Simulation summary

r2SCAN+rVV10 predicts that BaNiF₆ (112̄0) (R3̄m) on top of Cu₂CdSiTe₄ (001) (I4̄2m) has an ideal work of separation of 0.765 J/m^2, a shortest interatomic distance across the interface of 1.97 Å and an interface dipole barrier of 2.40 eV.
HSE06 gives ordered Cd₀.₅Zn₀.₅GeP₂ (space group #82) a minimum vertical separation between the two lowest conduction bands near the CBM (HSE06, up to 5 eV) of 0.22 eV.
r2SCAN+rVV10 predicts that CdBr₂ (0001) (P6₃mc) [4H polytype] on top of CaF₂ (111) (Fm3̄m) has an ideal work of separation of 0.262 J/m^2, a shortest interatomic distance across the interface of 3.40 Å and an interface dipole barrier of -0.296 eV.
r2SCAN+rVV10 with HSE06 band edges predicts that SrCaGe (001) (Pnma) on an Al₂O₃ (0001) (R3̄c) substrate has a valence band offset of SrCaGe with respect to Al₂O₃ of 6.23 eV and a conduction band offset of SrCaGe with respect to Al₂O₃ of -1.11 eV.